First-principles data

V2Mn4BeB2 (space group I4/mcm) was studied in r2SCAN, where its net moment equals 0.00 μB/atom. Within PET-OMat, by classical dynamics, CeVB4 (space group Cmmm) (temperature: 1200) is found to have a mean linear thermal expansion from 300 K to 1200 K in dynamics under a universal potential of 9.1 10⁻⁶/K. Within r2SCAN, CaThN2 (space group I41/amd) is found to have a volume of 16.7 Å³/atom. MnCrO4 (space group Cmmm) was studied in PBE, where its net moment equals 0.00 μB/atom. Experiment gives Mn0.5Cr0.5O2 (alloy, orthorhombically distorted rutile, CaCl2 type, Pnnm) a saturation moment per atom of 0.107 μB. Within r2SCAN, LaNiBi2 (space group P21/m) is found to have a bulk modulus of 63 GPa. Within r2SCAN, LiNbIrIn (space group F-43m) is found to have a density of 10.65 g/cm³, an energy above competing phases of -49 meV/atom and a cohesive energy of 4.91 eV/atom. Within r2SCAN, Cd2AuGaO4 (space group P-3m1) is found to have a volume of 14.0 Å³/atom. Within r2SCAN, Fe3Ge4As3 (space group R-3m) is found to have a volume of 14.5 Å³/atom. Within PBE, pyrochroite (Mn(OH)2) (space group P-3m1) is found to have a computed least direct gap of 1.03 eV. Within PBEsol, Li14Sr2Ga3 (space group R32) is found to have a volume of 20.5 Å³/atom. Within r²SCAN+rVV10, Nb2SeI6 (space group Cc) is found to have a net moment of 0.00 μB/atom. Y2RhIn8 (space group P4/mmm) was studied in r2SCAN, where its bulk modulus equals 71 GPa.